Computed values

* RuPb2F8 (C2/m, monoclinic): r2SCAN shifted to the HSE06 gap calculated onset above band gap 1.38 eV, onset of direct absorption at 10 per μm 5.88 eV, direct absorption at 589 nm 0.00 per μm, efficiency of an ideal solar cell 0.5 μm thick by direct absorption 1.9 %
* KYbB4H16 (C2/c, monoclinic): HSE06 calculated least direct gap 4.36 eV
* Ni7CoSi8 (P-1, triclinic): r2SCAN bulk modulus 185 GPa
* Ga12Zn6Ag (R-3, rhombohedral): r2SCAN interband ε2 (3 eV) 12, interband ε2 (5 eV) 2.8
* GdFe6Ga6 (Immm): r2SCAN volume 14.3 Å³/atom
* Y5Ga3 (P4/ncc): r2SCAN formation energy -0.60 eV/atom
* La2MgAu4Ga3 (P-4m2): r2SCAN volume 21.3 Å³/atom
* Bi2Ca2Sr (P-3m1, trigonal): r2SCAN+rVV10 field gradient Vzz (Sr) 0.33 ×10²¹ V/m², field gradient's asymmetry (Sr) 0.00, quadrupole coupling size (Sr) 2.41 MHz, highest NQR line (Sr) 0.402 MHz, field gradient Vzz (Ca) 0.67 ×10²¹ V/m², field gradient's asymmetry (Ca) 0.00
* Ti3MgCe4O12 (P-1, triclinic): r2SCAN+U nearest neighbours (Ti–O) 1.96 Å, nearest neighbours (Mg–O) 2.05 Å, nearest neighbours (Ce–O) 2.36 Å
* Mg14ZnAl (P-6m2): r2SCAN formation energy 0.01 eV/atom
* NbHfSc2N4 (P2/m, monoclinic): r2SCAN elastic constant (C44) 189 GPa, elastic constant (C55) 189 GPa, elastic constant (C66) 175 GPa, elastic constant (C15) -26.2 GPa, elastic constant (C25) 28.7 GPa, elastic constant (C35) -0.5 GPa
* hexagonal YH3 (P-3c1, trigonal): r2SCAN field gradient Vzz (Y) 3.73 ×10²¹ V/m², field gradient's asymmetry (Y) 0.16
* In3Zr (I4/mmm, tetragonal): r2SCAN absorption of a small sphere in water (400 to 700 nm) 9.6 μm²/μm³, absorption of a small sphere in water (700 to 1350 nm) 3.3 μm²/μm³
* AgH4F5 (I41/a): HSE06 calculated band gap 5.13 eV
* Na2AmF6 (P-1): r2SCAN calculated band gap 0.70 eV
* HfZrNbAu (P4mm): r2SCAN interband ε2 (3 eV) 13, interband ε2 (5 eV) 11
* Sc5Bi3 (P63/mcm): r2SCAN magnetic moment 0.19 μB/atom
* Sn2NiLa4 (P21/m, monoclinic): r2SCAN nearest neighbours (La–Ni) 2.54 Å, nearest neighbours (Ni–Sn) 2.57 Å, nearest neighbours (La–Sn) 3.32 Å
* PtK2Br6 (C2/m, monoclinic): HSE06 calculated band gap 2.20 eV
* LaHfTaN3 (P21/m): r2SCAN interband ε2 (0.5 eV) 30, interband ε2 (0.75 eV) 24, interband ε2 (1 eV) 14, interband ε2 (1.25 eV) 13, interband ε2 (1.5 eV) 14, interband ε2 (2 eV) 9.1
* Sr3P2 (I-42d, tetragonal): r2SCAN with spin–orbit coupling valence spin splitting 0.00 meV, conduction spin splitting 0.00 meV
* Sc2MgSnN (P4/mmm): r2SCAN shear modulus 77.9 GPa, Young's modulus 187 GPa, Poisson ratio 0.20, density 4.78 g/cm³, hydrostatic bulk modulus 104 GPa, universal anisotropy index 0.16
* SrB2O4 (P21/c): r2SCAN electron density of states mass 0.95 m_e, effective density of conduction states at 300 K 2.3e+19 per cm³, distance to the next conduction band 0.04 eV, hole mass 8.4 m_e, hole density of states mass 12 m_e, effective density of valence states at 300 K 1.1e+21 per cm³
* AlCuF5 (Immm, orthorhombic): r2SCAN shifted to the HSE06 gap refractive index at long wavelengths 1.42, electronic permittivity 2.01, refractive index at 589 nm 1.43, birefringence at long wavelengths 0.029, birefringence at 589 nm 0.030, Abbe number 91